Simulation summary

crystal, space group, case, theory, remark, result
intermetallic ScZr9Al2, "P4/mmm, no. 123", "point defect Al(i)[0], 24-atom cell, from the pure elements", PET-OMat-S (machine-learned potential), -, formation energy E_f 2.0 eV
intermetallic RuGa2Al6, "P31m, no. 157", "point defect N(i)[0], 27-atom cell", DFT-r2SCAN, -, D(E) averaged from about 0.4 eV below to about 0.4 eV above E_F 0.273 states/eV per atom
Mg8Pt2Bi3, Cmmm, -, BLYP, doubtful: it includes the strain energy of another functional's geometry, E_form -0.4 eV per atom
Y5Ge3 (yttrium germanide), "Fmmm, no. 69", "point defect In(Ge) (9-fold site), 1 in 12", BEEF-vdW, doubtful: it includes the strain energy of another functional's geometry, energy of substitution 1.3 eV
WTeO6, "R-3, no. 148", -, SCAN, -, strong-absorption onset (α = 10 μm⁻¹) 3.183 eV; reflectivity at 589 nm 19.42 %; real refractive index (589 nm) 2.575; 589 nm extinction coefficient 0.000; real refractive index (193 nm) 1.267; 193 nm extinction coefficient 1.230
Ta2MoN3, Pmc21, "neutral N vacancy (next to 2 Mo and 3 Ta), 24-atom cell, from the pure elements", OFR2, doubtful: it includes the strain energy of another functional's geometry, formation energy E_f 2.2 eV
BiAlO3 (bismuth aluminum oxide), "Pcca, no. 54", "(001) facet, 19.6 Å film", DFT-HSE06, -, surface formation energy 1.6 J/m²
GeGaF5, C2/c, -, DFT-HSE06, -, calculated bandgap energy 5.5 eV
intermetallic MgSc2Ru4Al, "P4/mmm, no. 123", "point defect Sn(Al), 1 in 4", HSE03, -, D(E) averaged from about 0.4 eV below to about 0.4 eV above E_F 0.756 states/eV per atom
intermetallic Mg2Y2Cu, "Ibam, no. 72", -, PET-OMat-S (machine-learned potential), -, volume 24 A^3/atom
CdBiS2Cl(110) surface, "C2/m, no. 12", 11.3 Å film, MS-PBEl, -, calculated bandgap energy 2.3 eV
KLiTlSb (potassium lithium thallium antimonide), "R3m, no. 160", "(11-20) facet, 9.4 Å film", HSE12, -, ionization potential (IP) 3.7 eV